Computed values

r2SCAN+rVV10 run on trigonal GeSb4Se7 (P-3m1, no. 164) finished: computed VBM–CBM gap = 0.21 eV
PBE0 run on orthorhombic HgLi2SiS2Se2 (Aem2, no. 39) finished: computed VBM–CBM gap = 3.63 eV